When antipolar orthorhombic (Pbca) Hf0.5Zr0.5O2 (clamped to the polar phase's (111) plane at -2% biaxial strain, in its own lowest orientation, one quasi-random Hf16Zr16O64 cell) is calculated with r2SCAN+rVV10 (remark: not checked against measurements), the energy relative to the polar o-phase (Pca2_1) film is -23.3 meV per formula unit.
When an O atom (bonded to 1 Ga and 3 Zn; 2.93 Å from the defect) at an O vacancy holding one H (charge -1; as H on metal; the missing O was bonded to 1 Ga and 3 Zn; nearest metals Ga at 1.8 Å, Zn at 1.9 Å, Zn at 2.2 Å, Zn at 2.6 Å and Zn at 3.3 Å) in amorphous mixed oxide of indium, gallium and zinc in the atomic proportions 1:3:6 is calculated with HSE06 on r2SCAN geometries (remark: such values missed their lab check; a learned potential made the glass; metals trap two of the electrons, and in HSE06 such forms are almost never as stable as charge +1), the ¹⁷O QCC (C_Q) is 4.98 MHz.